Calculated properties

compound & symmetry & case & method & average electron effective mass (G0W0) [m0] \\
\hline
Cd4 Se3 Te1 & I-42m & start: r²SCAN, carriers: electrons & G0W0@r²SCAN, with spin-orbit coupling where it matters, averaged at 300 K, over all directions & 0.111 \\